Calculated properties

## Si(111), with one H on each top Si atom, then modified (H replaced by Br: 0.9 per nm²), recoil ejection of Br from the surface, kick along the outward normal to the Br atom, which has 1 Br-Si bond to the surface and is outermost, 1.15 nm² cell at 0 K
DFT-r2SCAN results
remark: this method missed its lab check on differences between elements' cohesive energies
unrelaxed binding energy of Br (cost of removal as a neutral atom, all atoms fixed): 3.69 eV